Simulation summary

orthorhombic ScNiSi in No. 62, (101) face by PET-MAD => MLIP molecular adsorption energy of N2 (MLIP-relaxed structures) -0.71 eV